DFT results

DFT (PBEsol) gives hexagonal Zr6RuIn2 (space group No. 189) a c33 of 159.6 GPa, a c44 of 47.65 GPa, a Poisson's ratio νH in the Hill approximation of 0.325, a polycrystalline longitudinal elastic wave velocity vl of 4.692 km/s, a vt (polycrystal) of 2.387 km/s and a Debye temperature ΘD from the average sound velocity of 287.8 K.

DFT (PBEsol) gives MgLaRhSi2 (space group F222) (remark: doubtful: it relaxed to a cell whose proportions differ from the given one's by over 8%) a c33 of 195.2 GPa, a c44 of 79.20 GPa, a Poisson's ratio νH in the Hill approximation of 0.264, a polycrystalline longitudinal elastic wave velocity vl of 5.798 km/s, a vt (polycrystal) of 3.282 km/s and a Debye temperature ΘD from the average sound velocity of 411.8 K.

DFT (PBEsol) gives tetragonal MoSiC2 (space group No. 115) a c33 of 354.5 GPa, a c44 of 63.00 GPa and a Poisson's ratio νH in the Hill approximation of 0.363.

DFT (PBEsol) predicts that ZrNbSn (space group I4/mmm) has a c33 of 241.2 GPa, a c44 of 45.84 GPa and a Poisson's ratio νH in the Hill approximation of 0.351.

HSEsol predicts that rhombohedral VZn3Ga3 (space group No. 166) has a c33 of 189.5 GPa, a c44 of 48.15 GPa, a Poisson's ratio νH in the Hill approximation of 0.250, a polycrystalline longitudinal elastic wave velocity vl of 5.285 km/s, a vt (polycrystal) of 3.050 km/s and a Debye temperature ΘD from the average sound velocity of 405.9 K.

DFT (PBEsol) predicts that tetragonal Ti4TaFe5 (space group No. 123) has a c33 of 356.4 GPa, a c44 of 74.62 GPa, a largest local magnetic moment (spin contribution) of 0.512 μB, a Poisson's ratio νH in the Hill approximation of 0.317, a polycrystalline longitudinal elastic wave velocity vl of 6.231 km/s and a vt (polycrystal) of 3.224 km/s.

DFT (PBEsol) predicts that tetragonal Nb3Cu2 (space group No. 139) has a c33 of 294.8 GPa, a c44 of 59.14 GPa, a Poisson's ratio νH in the Hill approximation of 0.341, a polycrystalline longitudinal elastic wave velocity vl of 5.415 km/s, a vt (polycrystal) of 2.657 km/s and a Debye temperature ΘD from the average sound velocity of 357.9 K.

DFT (PBEsol) predicts that tetragonal IrRh5Pt4 (space group No. 123) has a c33 of 440.0 GPa, a c44 of 167.8 GPa and a Poisson's ratio νH in the Hill approximation of 0.298.

DFT (PBEsol) gives orthorhombic Pt4CuAl3 (space group No. 69) (remark: doubtful: it relaxed to a cell whose proportions differ from the given one's by over 8%) a c33 of 289.8 GPa, a c44 of 93.29 GPa, a Poisson's ratio νH in the Hill approximation of 0.316, a polycrystalline longitudinal elastic wave velocity vl of 4.896 km/s, a vt (polycrystal) of 2.539 km/s and a Debye temperature ΘD from the average sound velocity of 351.7 K.

DFT (PBEsol) predicts that rhombohedral Cr8Ru5 (space group No. 166) has a c33 of 491.6 GPa, a c44 of 92.98 GPa, a Poisson's ratio νH in the Hill approximation of 0.330, a polycrystalline longitudinal elastic wave velocity vl of 6.803 km/s, a vt (polycrystal) of 3.429 km/s and a Debye temperature ΘD from the average sound velocity of 496.6 K.

DFT (PBEsol) gives tetragonal CaTa2Ru3 (space group No. 123) a c33 of 215.2 GPa, a c44 of 68.39 GPa, a Poisson's ratio νH in the Hill approximation of 0.271, a polycrystalline longitudinal elastic wave velocity vl of 4.753 km/s, a vt (polycrystal) of 2.662 km/s and a Debye temperature ΘD from the average sound velocity of 344.5 K.

DFT (PBEsol) gives V5RhPt4 (space group P4/mmm) a c33 of 451.0 GPa, a c44 of 171.0 GPa, a Poisson's ratio νH in the Hill approximation of 0.267, a polycrystalline longitudinal elastic wave velocity vl of 5.802 km/s, a vt (polycrystal) of 3.272 km/s and a Debye temperature ΘD from the average sound velocity of 453.4 K.

DFT (PBEsol) gives tetragonal SrCu2SiS4 (space group No. 121) a c33 of 56.03 GPa, a c44 of 25.99 GPa, a Poisson's ratio νH in the Hill approximation of 0.351, a polycrystalline longitudinal elastic wave velocity vl of 4.857 km/s, a vt (polycrystal) of 2.325 km/s and a Debye temperature ΘD from the average sound velocity of 290.9 K.

DFT (PBEsol) gives trigonal Mg3Y2Au4 (space group No. 164) a c33 of 81.87 GPa, a c44 of 16.58 GPa, a Poisson's ratio νH in the Hill approximation of 0.412, a polycrystalline longitudinal elastic wave velocity vl of 3.261 km/s, a vt (polycrystal) of 1.259 km/s and a Debye temperature ΘD from the average sound velocity of 155.5 K.

r2SCAN meta-GGA gives tetragonal MnAlSi (space group No. 107) a c33 of 309.4 GPa, a c44 of 209.3 GPa, a Poisson's ratio νH in the Hill approximation of 0.179, a polycrystalline longitudinal elastic wave velocity vl of 8.756 km/s, a vt (polycrystal) of 5.474 km/s and a Debye temperature ΘD from the average sound velocity of 786.9 K.

DFT (PBEsol) predicts that rhombohedral CdZn4Se2Te3 (space group No. 160) has a c33 of 98.45 GPa, a c44 of 18.86 GPa, a Poisson's ratio νH in the Hill approximation of 0.313, a polycrystalline longitudinal elastic wave velocity vl of 3.779 km/s, a vt (polycrystal) of 1.970 km/s and a Debye temperature ΘD from the average sound velocity of 219.4 K.

DFT (PBEsol) predicts that HfNb2AlC2 (space group P63/mmc) has a c33 of 329.6 GPa, a c44 of 159.6 GPa and a Poisson's ratio νH in the Hill approximation of 0.220.

DFT (PBEsol) gives rhombohedral MgScPd4Sn2 (space group No. 166) a c33 of 224.1 GPa, a c44 of 35.02 GPa, a Poisson's ratio νH in the Hill approximation of 0.366, a polycrystalline longitudinal elastic wave velocity vl of 4.548 km/s, a vt (polycrystal) of 2.088 km/s and a Debye temperature ΘD from the average sound velocity of 273.4 K.

DFT (PBEsol) gives Nb2WTiC4 (space group R3m) a c33 of 554.2 GPa, a c44 of 246.1 GPa, a Poisson's ratio νH in the Hill approximation of 0.228, a polycrystalline longitudinal elastic wave velocity vl of 8.142 km/s, a vt (polycrystal) of 4.832 km/s and a Debye temperature ΘD from the average sound velocity of 726.9 K.

DFT (PBEsol) predicts that rhombohedral Ta5W2 (space group No. 166) has a c33 of 379.9 GPa, a c44 of 77.48 GPa, a Poisson's ratio νH in the Hill approximation of 0.346, a polycrystalline longitudinal elastic wave velocity vl of 4.406 km/s, a vt (polycrystal) of 2.140 km/s and a Debye temperature ΘD from the average sound velocity of 278.5 K.

DFT (PBEsol) predicts that rhombohedral Fr3K2AgP2 (space group No. 166) has a c33 of 42.68 GPa, a c44 of 6.32 GPa, a Γ-point frequency of the computational cell's topmost phonon branch of 261.1 cm^-1, a Poisson's ratio νH in the Hill approximation of 0.304, a polycrystalline longitudinal elastic wave velocity vl of 2.385 km/s and a vt (polycrystal) of 1.266 km/s.

DFT (PBEsol) predicts that Ca5Ag (space group P4/mmm) has a c33 of 27.41 GPa, a c44 of 13.62 GPa, a Poisson's ratio νH in the Hill approximation of 0.293, a polycrystalline longitudinal elastic wave velocity vl of 3.833 km/s, a vt (polycrystal) of 2.073 km/s and a Debye temperature ΘD from the average sound velocity of 211.1 K.

DFT (PBEsol) predicts that hexagonal Zr4SnC2Sb (space group No. 187) has a c33 of 245.7 GPa, a c44 of 104.4 GPa, a Poisson's ratio νH in the Hill approximation of 0.282, a polycrystalline longitudinal elastic wave velocity vl of 5.640 km/s, a vt (polycrystal) of 3.105 km/s and a Debye temperature ΘD from the average sound velocity of 396.5 K.

DFT (PBEsol) predicts that La2Ni2Sn (space group P4/mbm) has a c33 of 108.5 GPa, a c44 of 42.54 GPa, a Poisson's ratio νH in the Hill approximation of 0.326, a polycrystalline longitudinal elastic wave velocity vl of 3.903 km/s, a vt (polycrystal) of 1.983 km/s and a Debye temperature ΘD from the average sound velocity of 237.9 K.